Simulation summary

compound, symmetry, case, method, remark, complex binding energy for Fermi level at the host's own trapped hole's level (energy released on pairing) [eV]
monoclinic hafnium(IV) oxide, P21/c, defect pair of Lu substituting for Hf and Ba substituting for Hf, HSE06, the host may rearrange around Ba_Hf–Lu_Hf(0); the host may rearrange around Ba_Hf(+1); a lower state of Ba_Hf(+1) may be missing, -0.08